- Mo3B2 (P4/mbm), yttrium substituting for molybdenum (12-fold site), 8.33% Y doping: r²SCAN+SOC electronic DOS in a window of about ±0.4 eV centered on the Fermi energy 0.498 states/eV per atom
- vacancy-ordered double perovskite TiK2Cl6, (111) surface, 5.6 Å thick film: hybrid DFT (HSE06) surface energy 0.05 J/m²
- ordered MgSn0.5Si0.5P2 (I-4), (100) surface, 11.6 Å thick film: DFT (r2SCAN) ionisation energy 5.17 eV
- In3Pt2 (P-3m1), lithium substituting for indium (11-fold site), 1/18 substitution: DFT (r2SCAN) cell parameter a 4.549 Å, c 5.570 Å, average bond length at the dopant site (11 nearest neighbors) 2.970 Å, volumetric strain based on volume per atom -0.770 %
- GdB2, (11-20)-oriented film, approximately 8 Å thick: DFT-PBEsol electronic DOS in a window of about ±0.2 eV centered on the Fermi energy 0.465 states/eV per atom, spin polarisation of the electronic states near the Fermi level -25.97 %, largest atomic spin magnetic moment 6.977 μB
- Co5Se8 (F-43m): DFT-PBEsol frequency of the lowest Γ-point optical mode (negative values denote imaginary frequencies) 91.48 1/cm
- Co2NiPd2Pt5Cu6 (P1): DFT-PBEsol atomic volume 12.8 Å³/atom
- Fr2Te3 (Cmc2_1), (110) surface, 20.8 Å thick film: hybrid DFT (HSE06) surface energy 0.10 J/m²
- Y3AsS2 (Immm): DFT (r2SCAN) cell parameter a 3.989 Å, unit-cell edge length b 5.633 Å, c 11.92 Å, density 5.030 g/cm^3, average nearest-neighbour interatomic distance 2.810 Å, separation of the closest pair of atoms 2.808 Å
- MnPdCu4 (F-43m): DFT (r2SCAN) electronic DOS in a window of about ±0.4 eV centered on the Fermi energy 0.406 states/eV per atom, spin polarisation of the electronic states near the Fermi level -14.30 %, largest atomic spin magnetic moment 4.342 μB
- SiO2 (P1), fluorine substituting for oxygen (site 7 of 8), 1/16 substitution: optB88-vdW total spin magnetic moment of the cell 1 μB, largest atomic spin magnetic moment 0.655 μB
- AlGa2N2P (Imm2), (100) surface, 5.1 Å thick film: hybrid DFT (HSE06) computed minimum direct band gap 2.464 eV
- Zn3Zr2Sc (P4/mmm), neutral missing zirconium atom, 24-atom supercell: DFT (r2SCAN) electronic DOS in a window of about ±0.4 eV centered on the Fermi energy 0.759 states/eV per atom
- RhLa2Ge (Amm2): DFT-PBEsol electronic DOS in a window of about ±0.4 eV centered on the Fermi energy 0.825 states/eV per atom
- TlScGeCl6, (11-20)-oriented film, slab thickness of about 10 Å, indexed in the ordered cell, Cl atoms nearest the surface replaced with Br: N12-SX ionisation energy 7.09 eV
- SnZn2Au8 (C2/m): r²SCAN+SOC (remark: doubtful: it includes the strain energy of another functional's geometry) formation energy from the elements -0.10 eV atom⁻¹